First-principles data

1. NaO3Cl (No. 198), Sr dopant on a Na site (Sr_Na), 1 in 8: HSE06 hybrid DFT (remark: doubtful: it includes the strain energy of another functional's geometry) substitution energy 1.18 eV
2. Ga6Te4SeS, neutral S antisite on the Te site (S_Te) (site 4 of 4) in a sheet, 60-atom cell: BEEF-vdW (remark: doubtful) electron affinity 4.03 eV
3. (100)-oriented americium oxychloride surface (No. 129), 9.9 Å film: DFT (PBEsol) mean distance to the nearest neighbour 2.475 Å, distance between the film's outermost nuclei 7.948 Å, shortest distance between two atoms 2.176 Å
4. (110)-oriented Ba2Ta2O7 surface (No. 12), 18.6 Å film: HSE06 hybrid DFT calculated smallest direct gap 5.411 eV
5. CuAlSTe (I212121), Co substituting for Al, 1 in 8: r2SCAN meta-GGA substitution energy 1.57 eV
6. La4SbP2Se (No. 10), As dopant on a P site (As_P) (site 1 of 2), 1 in 8: HSE06 hybrid DFT density of states within about 0.4 eV of the Fermi level 0.257 states/eV per atom
7. (101)-oriented NbPd surface (No. 123), 9.2 Å film: DFT (PBEsol) work function 4.74 eV
8. ZrTiN2 (No. 141), neutral Ti antisite on the Zr site (Ti_Zr), 32-atom cell, from the pure elements: DFT (PBEsol) formation energy 0.03 eV
9. FeRu3Co2Ni2 (No. 42): DFT (PBEsol) formation energy 0.13 eV per atom
10. SrCaO2 (No. 141): MACE-MPA-0 (machine-learned potential) shear modulus (Hill average) 63.56 GPa, Young's modulus (Hill average) 155.2 GPa, elastic constant C11 173.3 GPa, elastic constant C12 48.11 GPa, elastic constant C13 50.97 GPa, elastic constant C33 186.8 GPa
11. Rh3In4 (R-3m), (0001) surface, 21.7 Å film: HSE06 hybrid DFT work function 4.24 eV
12. Zr3TiPd12 (No. 164): DFT (PBEsol) density of states within about 0.4 eV of the Fermi level 0.269 states/eV per atom, shear modulus (Hill average) 92.67 GPa, Young's modulus (Hill average) 240.6 GPa, highest zone-centre vibration of the computed cell 225.7 cm⁻¹, energy of mixing from TiPd3 and ZrPd3 in the P63/mmc structure 6.385 meV/atom, Poisson's ratio (Hill average) 0.298
13. In7GaSe8 (P3m1): B1WC calculated widest gap near the Fermi level 1.018 eV, calculated gap between filled and empty levels 1.018 eV
14. Co4AsP3S4 (Cm): PET-OMat-S (machine-learned potential) shear modulus (Hill average) 99.51 GPa, Young's modulus (Hill average) 241.8 GPa, highest zone-centre vibration of the computed cell 427.7 cm⁻¹, energy of mixing from CoPS and CoAsS in the Pmn21 structure 7.695 meV/atom, Poisson's ratio (Hill average) 0.215, longitudinal speed of sound in a polycrystal 7.208 km/s
15. Fe3Ga2, (10-11)-oriented film, about 8 Å thick: HSE06 hybrid DFT density of states within about 0.2 eV of the Fermi level 0.246 states/eV per atom, spin polarisation near the Fermi level 11.68 %, largest spin moment on one atom 3.074 μB
16. OsHCl6 (No. 12): PBEsol+SOC largest spin moment on one atom 1.445 μB, largest orbital moment on one atom, in size 0.067 μB